At the PBEsol level, ordered In0.25Ga0.75P0.5Sb0.5 (Cm) shows a cell volume per atom of 25.4 A^3/atom.
According to PBE, the point defect Cd_Ga in ordered Ga0.5Al0.5P (P-4m2) (1 of 8 replaced) has a lattice constant a of 3.912 angstrom, a cell length c of 5.526 angstrom, an average distance from the impurity site to the 4 nearest atoms of 2.536 angstrom and a volume change per atom of 1.285 %.
At the PW91 level, the (010) surface plane of Te2GeO6 (P2_1/c) (d_slab = 13.8 Å) shows an EA of 4.26 eV.
At the HSE06@PBE level, the neutral point defect V_Zn in ZnBe3O3Se (Pm) (calculated in a cell of 32 atoms) (remark: doubtful) shows a calculated largest gap near EF of 1.526 eV and a calculated electronic gap between occupied and empty levels of 1.526 eV.
At the LDA level, a neutral N vacancy (next to 6 Sc) in Sc2GaAlN4 (R3m) (32-atom cell) shows a calculated largest gap near EF of 0.339 eV and a calculated electronic gap between occupied and empty levels of 0.000 eV.
At the PBE level, Li2GeSe3 (Cc) shows a D_calc of 3.663 g/cm³, a ⟨dNN⟩ of 2.422 angstrom, a lattice constant a of 6.980 angstrom, a unit cell dimension b of 12.66 angstrom, a cell length c of 6.855 angstrom and a β angle of the conventional unit cell of 104.5 deg.
According to WC, the (0001) surface plane of α-Hf (d_slab = 22.7 Å) has an electron work function of 4.44 eV. In experiments on Hf (P63/mmc), the work function is 3.53 eV (thermionic).
At the r²SCAN+D3(BJ) level, a neutral K vacancy in KNbO3 (P4mm) (30-atom cell) shows a total spin moment per cell of 1 μB and a maximum local spin moment of 0.114 μB.
At the LDA level, a neutral N vacancy in zinc-blende GaN (F-43m) (32-atom cell) (remark: doubtful) shows a total spin moment per cell of 0.329 μB and a maximum local spin moment of 0.008 μB.
According to PBE+D3(BJ), the point defect As_S in GaCuSTe (I2_12_12_1) (1 of 8 replaced) has a calculated electronic gap between occupied and empty levels of 0.000 eV.
At the PBE level, the (001) surface plane of W5Nb2 (C2/m) (d_slab = 10.5 Å) shows an electron work function of 3.28 eV.
According to HSE03, the neutral point defect Ga_Al in ordered In0.5Ga0.25Al0.25P (R3m) (calculated in a cell of 32 atoms) has a calculated largest gap near EF of 1.509 eV and a calculated electronic gap between occupied and empty levels of 1.509 eV. In experiments on undoped In0.5Ga0.25Al0.25P (alloy, F-43m), the band gap is 2.25 eV (disordered alloy, at direct-indirect crossover composition).
According to PBE, the (010) surface plane of Na2Te (Pnma) (d_slab = 4.8 Å) has a ⟨dNN⟩ of 3.008 angstrom, a geometric slab thickness excluding atomic radii of 2.847 angstrom and a separation of the closest pair of atoms of 3.004 angstrom.
At the HSE06@PBE level, an isolated sheet of AlB3N2P2 (Cm) (2-layer slab) shows a calculated Eg of 2.56 eV.
At the PBEsol level, Ga2InSb3 (P3m1) shows a formation enthalpy of -0.08 eV/atom.
At the PBEsol level, the (001) surface of monoclinic HfO2 (P21/c) (10.5 Å film) (remark: doubtful: it includes the strain energy of another functional's geometry) shows a specific surface energy of 1.67 J m-2.